First-principles data

## Cr2Ge2Sc (I4/mmm, tetragonal), -1% biaxial strain in the (001) plane
DFT (r2SCAN) results
V/N: 16.6 Å^3/atom

## C6H3Cl3 (C2/c, monoclinic), at 4 GPa
r²SCAN+rVV10 results
V/N: 11.8 Å^3/atom